At the ωB97X-D3(BJ) level, gaseous SiF(NH2)3 (name: triaminofluorosilane) shows a largest N-Si-N angle of 123 degrees.